First-principles data

Task: estimate the dielectric-dependent PBE0 result for the 4H-SiC–a-Sc0.7Er0.3O1.5 interface (remark: a learned potential made the glass; 4f levels left out).
Answer: calculated gate dielectric bandgap 5.86 eV

Q: What does dielectric-dependent PBE0 give for the 4H-SiC–a-Ca2Y2O5 interface (remark: a learned potential made the glass)?
A: The calculated gate dielectric bandgap is 5.33 eV.

Q: What does dielectric-dependent PBE0 give for the GaN–a-Mg0.8Si0.2O1.2 interface (remark: a learned potential made the glass)?
A: The calculated gate dielectric bandgap is 6.61 eV.

Q: What does dielectric-dependent PBE0 give for the GaN–a-Al0.7La0.3O0.91N0.39 interface (remark: a learned potential made the glass)?
A: The calculated gate dielectric bandgap is 4.72 eV.

Q: What does dielectric-dependent PBE0 give for the 4H-SiC–a-Hf0.5Si0.5O1.22N0.52 interface (remark: a learned potential made the glass)?
A: The calculated gate dielectric bandgap is 5.49 eV.

Task: estimate the dielectric-dependent PBE0 result for the GaN–a-Si0.7Er0.3O1.85 interface (remark: a learned potential made the glass; 4f levels left out).
Answer: calculated gate dielectric bandgap 7.90 eV

Q: What does dielectric-dependent PBE0 give for the 4H-SiC–a-Y0.9Mg0.1O1.45 interface (remark: a learned potential made the glass)?
A: The calculated gate dielectric bandgap is 5.53 eV.

Task: estimate the dielectric-dependent PBE0 result for amorphous Y0.6Ge0.4O1.7 on GaN (remark: a learned potential made the glass).
Answer: calculated gate dielectric bandgap 5.76 eV

Q: What does dielectric-dependent PBE0 give for the GaN–a-Al0.5Zn0.5O0.91N0.23 interface (remark: a learned potential made the glass)?
A: The calculated gate dielectric bandgap is 4.28 eV.

Task: estimate the dielectric-dependent PBE0 result for the 4H-SiC–a-ScO1.29N0.14 interface (remark: a learned potential made the glass).
Answer: calculated gate dielectric bandgap 5.05 eV

Q: What does dielectric-dependent PBE0 give for the GaN–a-ErLaO3 interface (remark: a learned potential made the glass; 4f levels left out)?
A: The calculated gate dielectric bandgap is 5.27 eV.

Task: estimate the dielectric-dependent PBE0 result for amorphous Al2Ge2O7 on GaN (remark: a learned potential made the glass).
Answer: calculated gate dielectric bandgap 6.79 eV